Calculated properties

At the transition-state theory on optB88-vdW//r²SCAN+rVV10 (no better than guessing on published processes) level, the initial uptake of tricarbonyl(trimethylenemethane)ruthenium after the inhibitor trichloro(propyl)silane (100 Pa; a layer with a one-molecule gap in each cell wherever it stays) on clean TiN(100) vs. amorphous Si<sub>3</sub>N<sub>4</sub> (4.3 NH<sub>2</sub>/nm², 4.3 NH/nm²) (p<sub>precursor</sub> = 10 Pa) (remark: r2SCAN+rVV10 missed its lab check on sticking probabilities; first steps on ideal surfaces, not a film's selectivity; one patch of a glass that a learned potential made; the limits are for a further step that takes 1 s or no time; the slab has a lower form; this approach missed its lab check on selectivity; uptake on Si3N4 is rough; uptake on TiN(100) is rough) shows a lower limit of log10(uptake rate on TiN(100) / uptake rate on Si<sub>3</sub>N<sub>4</sub>) at 150 °C of 9.2, a lower limit of log10(uptake rate on TiN(100) / uptake rate on Si<sub>3</sub>N<sub>4</sub>) at 250 °C of 4.9, a lower limit of log10(uptake rate on TiN(100) / uptake rate on Si<sub>3</sub>N<sub>4</sub>) at 350 °C of 2.0, an upper limit of lg(R_TiN(100)/R_Si<sub>3</sub>N<sub>4</sub>) at T = 150 °C of 20.3, an upper limit of lg(R_TiN(100)/R_Si<sub>3</sub>N<sub>4</sub>) at T = 250 °C of 13.9 and an upper limit of lg(R_TiN(100)/R_Si<sub>3</sub>N<sub>4</sub>) at T = 350 °C of 11.3.